DFT results

PBEsol ΔSCF on r2SCAN+rVV10 geometries run on hydroxylated monoclinic ZrO2(-111), with 4.5 bridging OH per nm², Zr atom (in C5H5Zr; bonded to 5 C, and to 3 O of the surface) of the adsorbed product of the step O-H* + (O)2Zr(C5H5)(NMe2)* → (O)3Zr(C5H5)* + HNMe2 (earlier: ZrCp(NMe2)3 binds at O-H and loses NMe2 as HNMe2, then the grafted group loses NMe2 as HNMe2 to another O-H), coverage 0.75 per nm² (remark: not checked against measurements; the product may have lower forms; less sure for a transition metal in a compound) finished: Zr 3d5/2 core-level shift (CLS) vs. gas-phase CpZr(NMe2)3 Zr bonded to 3 N and 5 C = 0.41 eV
r2SCAN ΔSCF on r2SCAN+rVV10 geometries run on amorphous InGaZnO₄ surface with OH at an areal density of 6.9 nm⁻², Zr atom (in C12H33N4Zr; bonded to 4 N, and to 2 O of the surface) of reacted Zr(NEtMe)4 (turned into C12H33N4Zr (with H from the slab, on Ga and O)), 0.43 nm⁻² coverage (remark: not checked against measurements; one small patch, and a learned potential made the glass; the surface is metastable, as it has a lower form; other products may be lower; less sure for a transition metal in a compound) finished: core-level Zr 3d5/2 binding-energy shift (relative to Zr bonded to 4 N in gaseous Zr(NEtMe)4) = 0.19 eV, initial-state part of the Zr 3d5/2 shift (relative to Zr bonded to 4 N in gaseous Zr(NEtMe)4) = 0.94 eV, final-state (screening) part of the Zr 3d5/2 shift (relative to Zr bonded to 4 N in gaseous Zr(NEtMe)4) = -0.75 eV
PBEsol ΔSCF on r2SCAN+rVV10 geometries run on hydroxylated MgO(111) surface with 13.1 bridging OH groups per nm², Zr atom (bonded to 4 Cl, and to 3 O of the surface) of intact adsorbed ZrCl4, 1.09 nm⁻² coverage (remark: not checked against measurements; less sure for a transition metal in a compound) finished: Zr 3d5/2 binding energy shift relative to Zr bonded to 4 Cl in gas-phase ZrCl₄ = -4.35 eV
PBEsol ΔSCF on r2SCAN+rVV10 geometries run on wurtzite ZnO(101̄0) hydroxylated to 3.0 terminal and 3.0 bridging OH plus 3.0 adsorbed H₂O per nm², Zr atom (in C6H18N3Zr; bonded to 3 N, and to 2 O of the surface) of the adsorbed product of the step O-H* + Zr(NMe2)4 → O-Zr(NMe2)3* + HNMe2, 0.75 nm⁻² coverage (remark: not checked against measurements; the product may have lower forms; less sure for a transition metal in a compound) finished: zirconium 3d5/2 core-level binding energy shift relative to Zr with 4 N neighbours in gaseous Zr(NMe2)4 = -0.22 eV
PBEsol ΔSCF on r2SCAN+rVV10 geometries run on clean Ge(100)-p(2×2) surface with asymmetric dimers, Zr atom (in Cl3Zr; bonded to 3 Cl, and to 3 Ge of the surface) of the adsorbed product of the step ZrCl4 → ZrCl3* + Cl*, 0.78 nm⁻² coverage (remark: not checked against measurements; the product may have lower forms; less sure, as electrons probably drifted into a level that the hole pulls down; less sure for a transition metal in a compound) finished: Zr 3d5/2 binding energy shift relative to Zr bonded to 4 Cl in gas-phase ZrCl₄ = -3.71 eV
PBEsol ΔSCF on r2SCAN+rVV10 geometries run on distorted cubic TaN(100) without adsorbates, Zr atom (bonded to 3 N and 5 C, and to N of the surface) of intact adsorbed ZrCp(NMe2)3, 0.65 nm⁻² coverage (remark: not checked against measurements; the thin slab distorts; the surface is metastable, as it has a lower form; the slab is probably too thin, so it may be 0.4 eV off; less sure for a transition metal in a compound) finished: core-level Zr 3d5/2 binding-energy shift (relative to Zr bonded to 3 N and 5 C in gaseous ZrCp(NMe2)3, after adding the adsorbate-free surface's work function) = -1.30 eV